Calculated properties

| Compound | Case | Functional | Remark | Result |
|---|---|---|---|---|
| reaction of H2O with Si(OH)(GeH3)(SiH3)2 in water to give Si(OH)2(SiH3)2 and GeH4 | 1 M in pure H2O, no dissociation, no explicit solvent waters | r2SCAN-D4/SMD//B3LYP-D4 | checked against only a few measurements | Gibbs free energy of reaction at 25 °C -77.9 kJ mol⁻¹ |
| reaction of CH3C(O)OOH with Ge(SiH3)3(SiH2OH) in water to give CH3COOH and Ge(SiH3)3(OSiH2OH) | 1 M in pure H2O, no dissociation, no explicit solvent waters | LC-ωPBE-D3(BJ)/SMD//B3LYP-D4 | checked against only a few measurements | Gibbs free energy of reaction at 25 °C -428.4 kJ mol⁻¹ |
| aqueous reaction HF + H12N4O2Si4 (SMILES O[Si]1(O)N[SiH2]N[SiH2]N[SiH2]N1) → SiF(OH)2(NHSiH2NHSiH2NHSiH2NH2) | 1 M in pure H2O, no dissociation, no explicit solvent waters | LC-ωPBE-D3(BJ)/SMD//B3LYP-D4 | checked against only a few measurements; the continuum hydrates HF too weakly | Gibbs free energy of reaction at 25 °C -52.2 kJ mol⁻¹ |
| reaction of H2O with GeH2(SiH3)2 in water to give GeH2(OH)(SiH3) and SiH4 | 1 M in pure H2O, no dissociation, no explicit solvent waters | DLPNO-CCSD(T)/CBS//B3LYP-D4 plus ωB97M-V/SMD solvation | checked against only a few measurements | Gibbs free energy of reaction at 25 °C 4.0 kJ mol⁻¹ |
| the aqueous reaction HF + Zn(OH)(OIn(OH)2(H2O))(H2O)2 → InF(OH)2(H2O) + Zn(OH)2(H2O)2 | undissociated molecules at 1 mol/L in pure water, no explicit solvent | DLPNO-CCSD(T)/CBS//B3LYP-D4 plus ωB97M-V/SMD solvation | checked against only a few measurements; the continuum hydrates HF too weakly | Gibbs free energy of reaction at 25 °C 15.1 kJ mol⁻¹ |
| H3PO4 + SiH(OH)(SiH3)2 → H2O + P(O)(OH)2(OSiH(SiH3)2) in aqueous solution | 1 M in pure H2O, no dissociation, no explicit solvent waters | ωB97M-V/SMD//B3LYP-D4 | checked against only a few measurements | Gibbs free energy of reaction at 25 °C 2.0 kJ mol⁻¹; Δ_rE (electronic) -19.8 kJ mol⁻¹ |
| the aqueous reaction HCl + Sc(OH)2(OSc(OH)2(H2O))(H2O) → ScCl(OH)2(H2O) + Sc(OH)3(H2O) | undissociated molecules at 1 mol/L in pure water, no explicit solvent | ωB97M-V/C-PCM//B3LYP-D4 | checked against only a few measurements | Gibbs free energy of reaction at 25 °C -28.6 kJ mol⁻¹ |
| HCl + Y(OH)2(OYF(OH)(H2O))(H2O) = YFCl(OH)(H2O) + Y(OH)3(H2O) (aqueous, left to right) | 1 M in pure H2O, no dissociation, no explicit solvent waters | PBE0-D3(BJ)/SMD//B3LYP-D4 | checked against only a few measurements | Gibbs free energy of reaction at 25 °C -34.1 kJ mol⁻¹ |
| reaction of Si(CH3)(OSiH3)3 with NH2OH in water to give CH4 and Si(ONH2)(OSiH3)3 | 1 M in pure H2O, no dissociation, no explicit solvent waters | PBE0-D3(BJ)/SMD//B3LYP-D4 | checked against only a few measurements | Gibbs free energy of reaction at 25 °C -74.4 kJ mol⁻¹ |
| the aqueous reaction SiHF2(SiH3) + H2O → SiF2(OH)(SiH3) + H2 | undissociated molecules at 1 mol/L in pure water, no explicit solvent | DLPNO-CCSD(T)/CBS//B3LYP-D4 plus ωB97M-V/SMD solvation | checked against only a few measurements | Gibbs free energy of reaction at 25 °C -96.3 kJ mol⁻¹ |
| the aqueous reaction NH3 + Si(NH2)3(N(SiH3)2) → Si(NH2)4 + SiH3(NHSiH3) | undissociated molecules at 1 mol/L in pure water, no explicit solvent | PBE0-D3(BJ)/SMD//B3LYP-D4 | checked against only a few measurements | Gibbs free energy of reaction at 25 °C 12.9 kJ mol⁻¹ |
| solution reaction HCl + Sn(OH)3(OGa(OH)2(H2O)) → Ga(OH)3(H2O) + SnCl(OH)3 (solvent: water) | 1 M in pure H2O, no dissociation, no explicit solvent waters | ωB97M-V/C-PCM//B3LYP-D4 | checked against only a few measurements | Gibbs free energy of reaction at 25 °C -47.3 kJ mol⁻¹ |
| H2O + Zn(OH)(OGa(OH)2(H2O))(H2O)2 = Ga(OH)3(H2O) + Zn(OH)2(H2O)2 (aqueous, left to right) | 1 M in pure H2O, no dissociation, no explicit solvent waters | PBE0-D3(BJ)/SMD//B3LYP-D4 | checked against only a few measurements | Gibbs free energy of reaction at 25 °C 70.6 kJ mol⁻¹ |
| reaction of H2O2 with Ge(OH)2(SiH3)2 in water to give H2O and Ge(OH)2(SiH3)(OSiH3) | 1 M in pure H2O, no dissociation, no explicit solvent waters | PBE0-D3(BJ)/SMD//B3LYP-D4 | checked against only a few measurements | Gibbs free energy of reaction at 25 °C -434.8 kJ mol⁻¹ |
| solution-phase reaction H3PO4 + B(OH)2(OB(OH)2) = P(O)(OH)2(OB(OH)2) + B(OH)3 (forward direction, solvent: water) | 1 M in pure H2O, no dissociation, no explicit solvent waters | LC-ωPBE-D3(BJ)/SMD//B3LYP-D4 | checked against only a few measurements | Gibbs free energy of reaction at 25 °C -2.3 kJ mol⁻¹ |
| reaction of H2O with SiH(SiH3)2(OSiH3) in water to give Si(OH)(SiH3)2(OSiH3) and H2 | 1 M in pure H2O, no dissociation, no explicit solvent waters | PBE0-D3(BJ)/SMD//B3LYP-D4 | checked against only a few measurements | Gibbs free energy of reaction at 25 °C -65.1 kJ mol⁻¹ |
| [Si(OH)(BH3)(SiH3)2]⁻ + H2O2 → [Si(OH)(BH3)(SiH3)(OSiH3)]⁻ + H2O (in water) | 1 M in pure H2O, no dissociation, no explicit solvent waters | LC-ωPBE-D3(BJ)/SMD//B3LYP-D4 | checked against only a few measurements | Gibbs free energy of reaction at 25 °C -511.2 kJ mol⁻¹ |
| the aqueous reaction HF + GaCl2(NH2)(H2O) → NH3 + GaFCl2(H2O) | undissociated molecules at 1 mol/L in pure water, no explicit solvent | DLPNO-CCSD(T)/CBS//B3LYP-D4 plus ωB97M-V/SMD solvation | checked against only a few measurements; the continuum hydrates HF too weakly | Gibbs free energy of reaction at 25 °C 20.2 kJ mol⁻¹ |
| the aqueous reaction H2O + [GeF6]²⁻ → HF + [GeF5(OH)]²⁻ | undissociated molecules at 1 mol/L in pure water, no explicit solvent | DLPNO-CCSD(T)/CBS//B3LYP-D4 plus ωB97M-V/SMD solvation | checked against only a few measurements; the continuum hydrates HF too weakly; continuum solvation is poor at so high a charge | Gibbs free energy of reaction at 25 °C 52.8 kJ mol⁻¹ |
| reaction of HF with Si(GeH3)3(OSiH3) in water to give SiF(GeH3)2(OSiH3) and GeH4 | 1 M in pure H2O, no dissociation, no explicit solvent waters | LC-ωPBE-D3(BJ)/SMD//B3LYP-D4 | checked against only a few measurements; the continuum hydrates HF too weakly | Gibbs free energy of reaction at 25 °C -107.1 kJ mol⁻¹ |
| the aqueous reaction HF + Ge(OH)2(GeH3)2 → GeH4 + GeF(OH)2(GeH3) | undissociated molecules at 1 mol/L in pure water, no explicit solvent | DLPNO-CCSD(T)/CBS//B3LYP-D4 plus ωB97M-V/SMD solvation | checked against only a few measurements; the continuum hydrates HF too weakly | Gibbs free energy of reaction at 25 °C -48.6 kJ mol⁻¹ |
| the aqueous reaction Si(OCH3)3(CH=CH2) + H2O → Si(OH)(OCH3)2(CH=CH2) + CH3OH | undissociated molecules at 1 mol/L in pure water, no explicit solvent | ωB97M-V/SMD//B3LYP-D4 | checked against only a few measurements | Gibbs free energy of reaction at 25 °C -8.8 kJ mol⁻¹; Δ_rE (electronic) 3.9 kJ mol⁻¹ |
| the aqueous reaction H2SO4 + Zn(OH)(OZn(OH)(H2O)2)(H2O)2 → Zn(OH)(OS(O)2(OH))(H2O)2 + Zn(OH)2(H2O)2 | undissociated molecules at 1 mol/L in pure water, no explicit solvent | DLPNO-CCSD(T)/CBS//B3LYP-D4 plus ωB97M-V/SMD solvation | checked against only a few measurements | Gibbs free energy of reaction at 25 °C -85.8 kJ mol⁻¹ |
| reaction of H2O with GaCl2(PH2)(H2O) in water to give PH3 and GaCl2(OH)(H2O) | 1 M in pure H2O, no dissociation, no explicit solvent waters | LC-ωPBE-D3(BJ)/SMD//B3LYP-D4 | checked against only a few measurements | Gibbs free energy of reaction at 25 °C -10.7 kJ mol⁻¹ |